compound; case; functional; remark; mean length of the stretching bonds [Å]
Si(100)-(2×1), with one H on each dimer atom; "band of the symmetric Si-Cl stretch of Cl bonded to Si (mixed with the Si-Si stretch of Si bonded to C, two Cl and Si; one mode per cell) at the reacting site after the step Si-H* + Si(nPr)Cl3 → Si-Si(nPr)Cl2* + HCl, 1.2 nm² cell"; PBEsol; the product may have lower forms; 2.077